With DFT (r2SCAN), we obtain for a Ta substitutional on Dy in Dy<sub>2</sub>O<sub>3</sub> in Ia-3 (Wyckoff 24d, CN = 6 (O), d<sub>avg</sub> = 2.28 Å) a r<sub>min</sub>(Ta–O), charge state q = +1 of 2.01 angstrom, a distance of the Ta atom from the lattice site, charge +1 of 0.05 angstrom, a r<sub>min</sub>(Ta–O), charge state q = 0 of 1.98 angstrom, a distance of the Ta atom from the lattice site, charge 0 of 0.54 angstrom, a r<sub>min</sub>(Ta–O), charge state q = -1 of 1.98 angstrom and a distance of the Ta atom from the lattice site, charge -1 of 0.62 angstrom.

Calculations on the gas-phase reaction Mg(nPr)2 → MgH(nPr) + propene with ωB97M-V//PBE0-D3(BJ) (remark: not checked against measurements) yield a ΔH_298K for the reaction of 87.3 kJ/mol, a reaction free energy at 298 K and 1 bar of 37 kJ/mol, a reaction free energy at 500 K and 1 bar of -1 kJ/mol and a reaction free energy at 700 K and 1 bar of -39 kJ/mol.

Calculations on MoO2Cl2 adsorbed on bare monoclinic HfO2(-111) (coverage 0.76 per nm², intact) with r2SCAN+rVV10 yield a surface deformation energy of 2.79 eV, an adsorbate preparation energy of 3.01 eV, a ΔE<sub>int</sub> of the deformed adsorbate and slab of -8.87 eV, a non-local dispersion part of the adsorption energy of -0.60 eV, a ΔZPE of adsorption of 0.05 eV and a harmonic wavenumber of the highest-frequency adsorbate mode of 1026 cm^-1.

With CCSD(T)//ωB97X-D3(BJ), we obtain for gaseous In(PH3) (name: (phosphine)indium) (remark: not checked against measurements) a vertical ionization energy of 5.27 eV, an adiabatic ionization energy of 5.16 eV, an E(neutral) − E(anion) with both at the neutral equilibrium geometry of 0.28 eV, an adiabatic electron affinity (AEA) of 0.36 eV and an anion vertical detachment energy of 0.37 eV.